intermetallic Sc3IrZn2 (space group Cmmm, #65); r²SCAN; resistivity × MFP, worst axis 18.8 ×10⁻¹⁶ Ω m²
SrIrPdGe2 (strontium iridium palladium germanide) (space group I-4m2, #119); r²SCAN; interband part of Im ε(ω) at a photon energy of 3 eV 11; interband part of Im ε(ω) at a photon energy of 5 eV 6.7
ScPdSi (scandium palladium silicide) (space group Pnma, #62); r²SCAN; volume per atom 17 A^3/atom
Ni2Mn3Nb(PO4)6 (space group P1, #1); r²SCAN+U; valence band effective density of states Nv at 300 K 8.8e+19 per cm³; energy separation to the next valence band of the same spin 0.28 eV; splitting between the highest spin-up and highest spin-down valence states 0.35 eV
intermetallic Nb6MoZn (space group I4/mmm, #139); r²SCAN; principal EFG component Vzz at the Mo site -10.2 ×10²¹ V/m²; molybdenum electric field gradient (EFG) asymmetry parameter 0.00; absolute value of eQV_zz/h at the molybdenum nucleus 5.40 MHz; Mo NQR frequency ν_NQR (highest line) 1.62 MHz; principal EFG component Vzz at the Zn site -0.85 ×10²¹ V/m²; zinc electric field gradient (EFG) asymmetry parameter 0.00
Sr2Bi2O5 (strontium bismuth oxide) (space group P21/c, #14); r²SCAN; bulk modulus divided by modulus of rigidity 1.87; longitudinal wave velocity 3.71 km s⁻¹; S-wave velocity VS 2.07 km s⁻¹; vm 2.31 km s⁻¹; Debye temperature 266 K; minimum lattice thermal conductivity 0.66 W m-1 K-1
ZnNi9O10 (space group P-1); r²SCAN+U shifted to the HSE06 gap; direct absorption onset at α = 1 μm⁻¹ 4.80 eV; calculated absorption edge offset above Eg 0.70 eV; direct absorption onset at α = 10 μm⁻¹ 4.99 eV; direct absorption coefficient at 589 nm 0.00 per μm; photovoltaic efficiency limit of a 0.5 μm film from direct optical transitions 0.0 %
MnGeO (space group Imm2, #44); r²SCAN; elastic constant C11 111 GPa; elastic constant C12 90.4 GPa; elastic constant C13 37.8 GPa; elastic constant C22 193 GPa; elastic constant C23 55.2 GPa; elastic constant C33 87.3 GPa
Gd2Zr2O5Se2 (space group I4/mmm, #139); r²SCAN shifted to the HSE06 gap; refractive index n (λ → ∞) 2.31; electronic contribution to the dielectric constant 5.34; RI at 589 nm 2.42; static electronic birefringence 0.008; birefringence at 589 nm 0.021; direct absorption onset at α = 1 μm⁻¹ 3.03 eV
HgGaAlS4 (mercury gallium aluminum sulfide) (space group I-4, #82); r²SCAN; Hg 5d orbital occupancy per atom 9.9; band center ε_5d − E_VBM of occupied Hg states -5.83 eV; Ga 4s orbital occupancy per atom 0.9; band center ε_4s − E_VBM of occupied Ga states -7.28 eV; Ga 4p orbital occupancy per atom 1.7; Al 3p orbital occupancy per atom 1.6
intermetallic Cu4AuZn4 (space group I4/mmm, #139); r²SCAN; shear modulus μ 38.7 GPa; Young's modulus of elasticity 106 GPa; transverse contraction ratio 0.37; crystallographic density Dx 10 g/cm^3; bulk modulus 136 GPa; elastic anisotropy index Aᵁ 2.9
intermetallic Ba2Rh3AgBi4 (space group P-4m2, #115); r²SCAN+rVV10; volume per atom 26 A^3/atom
HfGeO4 (space group I41/a); r²SCAN; average Bader charge of Hf 2.79 e; average Bader charge of Ge 2.52 e; average Bader charge of O -1.33 e
Ru2Ir (space group Pnma); r²SCAN; CIE 1976 lightness 87; redness (a*) -2; b* -3; C* 4
intermetallic Ba3Zn2Al4 (space group C2/m, #12); r²SCAN; volume per atom 29 A^3/atom
CuAuTe (copper gold telluride) (space group C2/m, #12); r²SCAN+rVV10; real dielectric function ε1(633 nm) 9.3; imaginary dielectric function ε2(633 nm) 15